Computed values

Calculations on tetragonal Sc2CoIn (space group P4/mmm) with MACE-MPA-0 (machine-learned potential) yield a lowest zone-centre optic mode frequency (negative when imaginary) of 98.52 1/cm.
With PBEsol, we obtain for hexagonal TaW4MoN6 (space group P-6m2) a DOS within ~0.4 eV of EF of 0.473 states/eV per atom.
Calculations on Sr3TiPbO7 (space group I4mm) with PBEsol yield a formation enthalpy of -2.50 eV/atom.
Calculations on monoclinic SnZrVTe6 (space group Cm) with r²SCAN+rVV10 yield a volumetric mass density of 6.362 g/cm^3, an avg. NN distance rNN of 2.813 Å, a unit-cell parameter a of 14.81 Å, a cell length b of 3.948 Å, a c-axis length of 9.463 Å and a lattice angle β of the conventional cell of 104.5 °.
With HSE06+D3, we obtain for orthorhombic carbon dioxide (CO2) (space group Pnma) (pressurized to 3 GPa) a calculated VBM–CBM gap of 8.60 eV.
With evGW0@r²SCAN, we obtain for LiSnCl3 (space group P1) a calculated VBM–CBM gap of 5.28 eV.
With PET-OMat-S (machine-learned potential), we obtain for cubic MoCr4In (space group F-43m) a lowest zone-centre optic mode frequency (negative when imaginary) of 166.0 1/cm.
With PBEsol, we obtain for monoclinic La6HfSc2 (space group C2/m) (C2/m ordering, 33% unlike pairs) a formation enthalpy of 0.10 eV/atom.
Calculations on hexagonal aluminium diboride (AlB2) (space group P6/mmm) (using the MgB2 cell parameters) with r²SCAN yield a DOS within ~0.2 eV of EF of 0.135 states/eV per atom.
With r²SCAN, we obtain for Sr5LaN4 (space group C2/m) (+1% biaxial strain in the (100) plane) a unit-cell parameter a of 16.55 Å, a cell length b of 3.835 Å, a c-axis length of 7.844 Å, a volumetric mass density of 4.302 g/cm^3, an avg. NN distance rNN of 2.567 Å and a minimum first-shell distance around Sr of 2.513 Å.
Calculations on trigonal CsMgBiBr6 (space group P-31c) with HSE06 yield a formation enthalpy of -1.42 eV/atom.
Calculations on Ba2Sr2Se3Te (space group Pmmm) (+2% biaxial strain in the (001) plane, other dimensions held) with r²SCAN yield a calculated VBM–CBM gap of 2.33 eV.